LAK on r²SCAN geometries run on a-InGaZnO₄ at a low density of 5.53 g/cm³, In atom (neighbours O at 2.02, 2.03, 2.05, 2.21 and 2.44 Å; nearest metal Ga at 3.14 Å; 4.86 Å from the defect) at an O vacancy (charge +1; the missing O was bonded to 2 In and 2 Ga; nearest metals Ga at 1.9 Å, In at 2.1 Å, Ga at 2.5 Å, In at 2.6 Å and Ga at 3.4 Å) (remark: not checked against measurements; a learned potential made the glass; the isotropic part lacks core polarization; this form is never the stable one in HSE06) finished: ¹¹⁵In Fermi contact hyperfine coupling = 121 MHz, smallest-magnitude principal value of the ¹¹⁵In hyperfine tensor = 117 MHz, ¹¹⁵In A-tensor principal value (middle by absolute value) = 117 MHz, ¹¹⁵In hyperfine interaction along the principal axis of strongest coupling = 127 MHz